At the r2SCAN level, polar orthorhombic HfO2 (space group Pca2_1) with 3.12% of the cations replaced by Sr and 6.25% by Ta (stress-free, one quasi-random Hf29Ta2SrO64 cell) shows a mean static permittivity (at fixed strain) of 22.6, a static permittivity along the long axis a (at fixed strain) of 20.1, a static permittivity along b (at fixed strain) of 25.1 and a static permittivity along the polar axis c (at fixed strain) of 22.8.